First-principles data

r²SCAN+rVV10 with HSE06 band edges gives Fm-3m SrSe(100) on P63/mmc Li3P(0001) a valence offset (film less substrate) of -1.25 eV and a conduction offset (film less substrate) of 0.403 eV.
r²SCAN+rVV10 predicts that rhenium(0001) on a molybdenum monocarbide (10−10) substrate has a work of separation of 5.63 J/m², a work of adhesion (at most twice the metal's surface energy) of 5.63 J/m², a contact angle of 40.9 degrees and a spacing of 1.55 Å.
r²SCAN+rVV10 predicts that the cubic strontium titanate (100)/rhombohedral NaHoS2(10-14) interface has a work of separation of 1.76 J/m², a shortest distance across of 2.39 Å and an interface dipole of -0.459 eV.
r²SCAN+rVV10 gives P63mc CdS(10-10) on Fm-3m Mg2Ge(110) a work of separation of 0.764 J/m², a shortest distance across of 2.40 Å and an interface dipole of 0.905 eV.
r²SCAN+rVV10 with HSE06 band edges predicts that an orthorhombic Si2CN4(100)/cubic scandium oxide (100) stack has a valence offset (film less substrate) of 0.339 eV and a conduction offset (film less substrate) of 0.422 eV.
r²SCAN+rVV10 with HSE06 band edges gives a hexagonal Ti2AlC(0001)/orthorhombic dicalcium stannide (100) Schottky contact (remark: this method failed a lab check: a barrier's change between two metals on one substrate) an electron barrier of -0.0537 eV and a hole barrier of 0.433 eV.
r²SCAN+rVV10 gives Fm-3m Co2FeAl(110) on F-43m GaAs(110) a shortest distance across of 2.29 Å and an interface dipole of 0.620 eV.
r²SCAN+rVV10 predicts that the β-BeO2H2(001)/cubic lead telluride (110) interface, lattice match 3 has a work of separation of 0.404 J/m², a shortest distance across of 2.56 Å and an interface dipole of -0.544 eV.
r²SCAN+rVV10 with HSE06 band edges predicts that Pnma GaO2H(100) on Fm-3m Mg2Ge(111) has a valence offset (film less substrate) of -5.53 eV and a conduction offset (film less substrate) of -0.431 eV.
r²SCAN+rVV10 predicts that the cubic rhodium silicide (110)/orthorhombic scandium(III) telluride (001) interface has a shortest distance across of 2.52 Å and an interface dipole of 0.537 eV.
r²SCAN+rVV10 with HSE06 band edges predicts that a hexagonal yttrium fluorosulfide (10-10)/cubic gallium arsenide (110) stack has a valence offset (film less substrate) of -1.88 eV and a conduction offset (film less substrate) of 0.345 eV.
r²SCAN+rVV10 gives the bct indium(101)/cubic AuZn(111) interface a work of separation of 1.77 J/m², a shortest distance across of 2.76 Å and a contact potential of -0.633 eV.
r²SCAN+rVV10 with HSE06 band edges predicts that 1L-calcium iodide/1L-zirconium disulfide (remark: this method failed a lab check: barrier for holes) has a hole barrier from the lower sheet into the upper of 0.0758 eV.
evGW0 from r²SCAN predicts that AsBaFZn (P4/nmm, tetragonal) has a least direct gap by evGW0 of 1.42 eV.
r²SCAN gives a MgNb gate electrode on amorphous alumina (remark: a learned potential made the glass) a work function of the parted electrode of 3.38 eV and a unrelaxed work of separation of 1.72 J/m².
r²SCAN+rVV10 gives the monoclinic strontium pyroborate (100)/cubic calcium fluoride (110) interface, lattice match 2 a work of separation of 0.913 J/m², a shortest distance across of 2.28 Å and an interface dipole of 0.290 eV.
r²SCAN+rVV10 with HSE06 band edges gives a Nowotny–Juza lithium zinc nitride (110)/rhombohedral alumina(01-12) stack a valence offset (film less substrate) of 2.79 eV and a conduction offset (film less substrate) of -3.51 eV.
r²SCAN+rVV10 gives the face-centered cubic silver(100)/tetragonal titanium aluminide (110) interface, lattice match 2 a work of separation of 2.87 J/m², a shortest distance across of 2.81 Å and a contact potential of 0.142 eV.
r²SCAN+rVV10 gives I4/mmm In(110) on Cmcm ScGe2(010), fit 2 a work of separation of 1.72 J/m², a shortest distance across of 2.71 Å and a contact potential of -1.06 eV.
r²SCAN with HSE06 band edges predicts that NbSi2 on CdTe(110) (remark: this method failed a lab check: a barrier's change between two contacts on one III–V crystal; this method failed a lab check: a barrier's change between two nitrides or other such compounds on Si or Ge) has an electron barrier of -0.208 eV and a hole barrier of 1.45 eV.
r²SCAN+rVV10 with HSE06 band edges gives an orthorhombic calcium zirconate (001)/cubic indium phosphide (110) stack a valence offset (film less substrate) of -3.02 eV and a conduction offset (film less substrate) of 1.23 eV.
r²SCAN predicts that a MoNi gate electrode on amorphous hafnium oxide (remark: a learned potential made the glass) has a work function of the parted electrode of 4.28 eV and a unrelaxed work of separation of 2.45 J/m².
r²SCAN+rVV10 predicts that bilayer AgBiP2Se6 has a normal stiffness of 40.9 GPa/nm, a shear stiffness of 18.1 GPa/nm and a gap between the layers' outermost nuclei of 3.08 Å.
r²SCAN+rVV10 predicts that the tetragonal Cu2ZnSiTe4(001)/rhombohedral RbErO2(0001) interface has a work of separation of 0.251 J/m², a shortest distance across of 3.79 Å and an interface dipole of 2.21 eV.
r²SCAN+rVV10 gives F-43m GaAs(100) on Fm-3m HoN(100) a work of separation of 1.21 J/m², a shortest distance across of 1.98 Å and an interface dipole of 1.68 eV.
r²SCAN+rVV10 predicts that the face-centered cubic gold(100)/tetragonal praseodymium oxyiodide (001) interface has a shortest distance across of 3.16 Å and an interface dipole of 0.865 eV.
r²SCAN+rVV10 predicts that P63/mmc Mg(0001) on F-43m Li2AgSb(110) has a shortest distance across of 2.72 Å and an interface dipole of 0.0199 eV.
r²SCAN+rVV10 predicts that the cubic Laves phase ScNi2(100)/cubic HfRu(100) interface has a work of separation of 3.95 J/m², a shortest distance across of 2.38 Å and a contact potential of -0.667 eV.
r²SCAN+rVV10 with HSE06 band edges gives a cubic boron nitride (100)/cubic chromium nitride (100) stack a valence offset (film less substrate) of -0.618 eV and a conduction offset (film less substrate) of 3.56 eV.
r²SCAN predicts that PdGe on Ge(001) has an interface energy of 0.931 J/m².
r²SCAN+rVV10 with HSE06 band edges predicts that an α-Ta(100)/orthorhombic germanium selenide (100) Schottky contact (remark: this method failed a lab check: a barrier's change between two metals on one substrate) has an electron barrier of 0.0508 eV and a hole barrier of 1.28 eV.
r²SCAN+rVV10 gives AgMg(110) on a WC-terminated ditungsten carbide (110) substrate a work of separation of 2.43 J/m², a work of adhesion (at most twice the metal's surface energy) of 2.18 J/m², a contact angle of 0 degrees and a spacing of 1.84 Å.